[PBEsol] Al4YMg (100) surface (Immm), 8.9 Å thin film: surface energy per unit area = 1.19 J m⁻²
[LDA] La2Ca4As3O2 (101) surface (I4/mmm), 8.9 Å thin film (remark: doubtful: it includes the strain energy of another functional's geometry): surface energy per unit area = 0.96 J m⁻²